Simulation summary

BiZn5La6 (Cmmm, no. 65)
functional: r²SCAN
unscreened free-electron (Drude) plasma energy: 2.33 eV
minimum unscreened plasma energy over polarizations: 2.28 eV
lowest plasmon energy: 11.97 eV
plasmonic FOM (−Re ε/Im ε) at 633 nm: 0.32
fraction of incident sunlight absorbed by an opaque specimen: 40 %
luminous transmittance of a 10 nm thick film: 26 %

Sn3Ir4La2Sb (P-4m2, no. 115)
functional: r²SCAN
shear modulus of elasticity: 43.6 GPa
Young modulus: 118 GPa
Poisson's ratio (μ): 0.36
D_calc: 11.5 g/cm³
bulk modulus (K): 138 GPa
AU: 0.04

CrRb3Br6 (R-3c, no. 167)
functional: r2SCAN+U+rVV10
Cr–Br nearest-neighbor distance: 2.54 Å
Rb–Br nearest-neighbor distance: 3.39 Å

SnIr4Sr2Sb3 (P-4m2, no. 115)
functional: r²SCAN
remark: metallic, and in good metals electrons carry most of the heat
B/G: 2.97
longitudinal wave velocity: 4.06 km/s
vt: 1.96 km/s
average elastic wave velocity vm: 2.20 km/s
characteristic Debye temperature Θ: 234 K
amorphous limit of the lattice thermal conductivity: 0.57 W/mK

MoNaSi2O6 (C2/c, no. 15)
functional: r2SCAN+U
average Na Bader charge: 0.88 e
average Mo Bader charge: 2.05 e
average Si Bader charge: 3.31 e
average O Bader charge: -1.59 e

In4CuPt (P4/mmm, no. 123)
functional: r²SCAN
Cu–In nearest-neighbor distance: 2.74 Å
Pt–In nearest-neighbor distance: 2.77 Å

YbHCl (P4/nmm, no. 129)
functional: r²SCAN
electron density-of-states effective mass: 0.62 m_e
effective conduction band density of states (300 K): 1.2e+19 cm^-3
energy offset of the second conduction band from the first: 0.96 eV
energy separation between the two highest valence bands: 0.00 eV

YLa2B10O19 (C2, no. 5)
functional: r²SCAN
magnetic moment on the lanthanum atom: 0.16 μB
magnetic moment on the yttrium atom: 0.15 μB

CoY4B14 (P4/mnc, no. 128)
functional: r²SCAN
dNN(B–B): 1.68 Å
Co–B nearest-neighbor distance: 2.15 Å
Y–B nearest-neighbor distance: 2.65 Å

LiCaN (Pnma)
functional: r2SCAN shifted to the HSE06 gap
theoretical absorption edge offset above Eg: 0.40 eV
photon energy hν at the 10 per micron onset of direct absorption: 3.44 eV
direct absorption coefficient at 589 nm: 0.00 per μm
ideal PCE at 0.5 μm absorber thickness (direct transitions only): 6.1 %

Ba3AsN (Pm-3m)
functional: r2SCAN+rVV10
electron density-of-states effective mass: 0.53 m_e
effective conduction band density of states (300 K): 9.6e+18 cm^-3
energy offset of the second conduction band from the first: 0.00 eV
effective mass (holes): 0.57 m_e
density of states effective mass of holes: 1.3 m_e
NV (300 K): 3.6e+19 cm^-3

SnTe (Pm-3m, no. 221)
functional: r2SCAN+rVV10
imaginary part of the interband dielectric function at 3 eV: 27
imaginary part of the interband dielectric function at 5 eV: 2.9

Sn2RhBa (Cmcm, no. 63)
functional: r²SCAN
barium 5d density of states at the Fermi energy per eV per barium atom: 0.35
rhodium 4d density of states at the Fermi energy per eV per rhodium atom: 0.47
tin 5s density of states at the Fermi energy per eV per tin atom: 0.040
tin 5p density of states at the Fermi energy per eV per tin atom: 0.35

Sc4MgPdAl2 (R-3m)
functional: r²SCAN
DOS at the Fermi level: 0.44 per eV per atom

La6GeAs3P2 (C2/m, no. 12)
functional: r2SCAN+rVV10
E_form: -1.63 eV atom⁻¹

Ru2Cs3Cl9 (P63/mmc, no. 194)
functional: r2SCAN+rVV10
n(Cs 5p) per atom summed over filled states: 6.0
occupied Cs 5p band center relative to the valence band maximum: -7.13 eV
n(Ru 4d) per atom summed over filled states: 6.6
occupied Ru 4d band center relative to the valence band maximum: -2.31 eV
n(Cl 3p) per atom summed over filled states: 5.4
occupied Cl 3p band center relative to the valence band maximum: -2.98 eV

AuTlH2F8 (P-1, no. 2)
functional: r2SCAN+rVV10
effective mass of electrons at an angle of 14° to [1−10]: 0.52 m_e
effective mass of electrons at an angle of 31° to [111]: 0.72 m_e
effective mass of electrons at an angle of 5° to [11−1]: 0.91 m_e

Mo2Ti4Si5 (Ibam, no. 72)
functional: r²SCAN
DOS at the Fermi level: 0.38 per eV per atom

In4Mn3Cl10 (I4/mmm, no. 139)
functional: r2SCAN+U+rVV10
electron density-of-states effective mass: 1.6 m_e
effective conduction band density of states (300 K): 5.1e+19 cm^-3
energy separation to the next conduction band of the same spin: 0.00 eV
effective mass (holes): 2.8 m_e
density of states effective mass of holes: 3.5 m_e
NV (300 K): 1.6e+20 cm^-3

RbBeCl3 (Cmc21)
functional: r2SCAN+SOC
valence-band spin splitting Δv: 0.00 meV
SOC-induced conduction-band spin splitting: 0.00 meV

Ga6PdY2 (Fm-3m, no. 225)
functional: r²SCAN
K0: 92 GPa

Ir2MgCa2 (Immm, no. 71)
functional: r²SCAN
DOS at the Fermi level: 0.51 per eV per atom

UIn2NaBr6 (R3, no. 146)
functional: HSE
theoretical min. direct gap: 2.89 eV

Al5Co2Zr (I4/mmm, no. 139)
functional: r²SCAN
net magnetic moment μ: 0.06 μB/atom